{"compound": "HfAl2Ta6C6", "space_group": "Immm", "method": "PET-MAD-S 1.6 (machine-learned potential)", "bulk modulus [GPa]": 234}
{"compound": "Hf3AlN", "space_group": "Cmcm", "method": "PET-OMat-S (machine-learned potential)", "bulk modulus [GPa]": 146, "experimental value": "Hf3AlN (phase not stated): bulk modulus = 149 GPa (ceramic)"}
{"compound": "Ba2CaS3", "space_group": "P-3m1", "method": "WC", "bulk modulus [GPa]": 50}
{"compound": "Fe7Ni", "space_group": "Pmmm", "method": "PBEsol", "bulk modulus [GPa]": 185}